Simulation summary

HfPtSi2 (Pmn2_1, #31), (010) face, 11.4-Å-thick slab; PBEsol; computed band-gap energy: 0.00 eV
InGa2As3 (Cmc2_1, #36), (010) face, 3.5-Å-thick slab; PBE; electron affinity χ: 3.57 eV
NaAlO2 (sodium metaaluminate) (Pna2_1, #33), (010) face, 3.5-Å-thick slab; PET-OMat-S (machine-learned potential); surface formation energy: 1.36 J/m^2
CoPdGeSi (P2_1, #4), (100) face, 4.7-Å-thick slab; PBEsol; WF: 4.76 eV
SnZnS2 (R3m, #160), sheet, 4 layers thick; rev-vdW-DF2; mean NN distance: 2.440 Å; vertical height h between the lowest and highest atoms: 28.09 Å; average layer spacing d_avg: 7.772 Å
dhcp aluminum, (0001) face, 16.6-Å-thick slab; PBE; mean NN distance: 2.840 Å; geometric slab thickness excluding atomic radii: 14.31 Å; separation of the closest pair of atoms: 2.840 Å
Sr2CrReO6 (strontium chromium rhenium oxide) (Fm-3m, #225); PBE+U (remark: doubtful); density of electronic states g(E) within roughly 0.4 eV on either side of the Fermi level: 0.238 states/eV per atom; spin polarisation near the Fermi level: -94.62 %; maximum local spin moment: 2.681 Bohr magnetons
Ti3Ta3Ru4Cu2 (P-3m1, #164); PBE; incompressibility: 208 GPa
ordered Ti0.5Zr0.5C (P4/mmm, #123), (110) face, 6.8-Å-thick slab; PBE; WF: 3.97 eV
TiAl3O6 (R3), neutral Al vacancy (site 1 of 3), 40-atom cell; PBE; net spin magnetization integrated over the cell: 1 Bohr magnetons; maximum local spin moment: 0.283 Bohr magnetons
GaAl6SiAs8 (Pmm2), far pair; PBEsol; d_min(Si–Si): 5.615 Å
Ge5SiAsP5 (Cm, #8), sheet, 1L; PBE+D3(BJ) (remark: doubtful); electron affinity χ: 4.08 eV
FeCoNi (Imm2); MEAM (force field); volume: 11.4 Å³/atom
cubic rubidium cadmium trifluoride, neutral cadmium vacancy (VCd), 40-atom host supercell; r2SCAN; maximum local spin moment: 0.105 Bohr magnetons
B1 magnesia, neutral oxygen vacancy (VO), Mg-rich case, periodic cell with 54 atoms; PET-OMat-S (machine-learned potential); formation energy E_f: 1.60 eV
TaMo3Ge4Si4 (I4mm, #107); PBE; formation energy per atom: -0.27 eV/atom